Calculated properties

## YAl<sub>3</sub>N<sub>4</sub> (space group Cm, #8), Nb at the Y position, alloy with an ordered atomic arrangement
DD-RSH-CAM results
zero-phonon line for hole capture in charge state +1: 3.02 eV
E<sub>rel</sub> (h⁺ capture at q = +1): 0.75 eV
mean energy of the phonons coupled to hole capture by a centre of charge +1: 90 meV
lower limit on the Huang–Rhys factor for hole capture by a center of charge +1: 8.4
classical nonradiative hole-trapping barrier (defect charge +1 before capture): 1.71 eV
emission peak energy for radiative hole capture in charge state +1: 2.27 eV